compound, space group, case, functional, remark, result
Sr2PdGa10, I4/mmm, "point defect Na_Sr, 1 out of 4", HSE12, -, electronic density of states near the Fermi level (within about 0.4 eV) 0.219 states/eV per atom
Tl2HgSiTe4, I-42m, "(001) face, 10.5 Å slab", DFT-PBEsol, doubtful, work function Φ 5.0 eV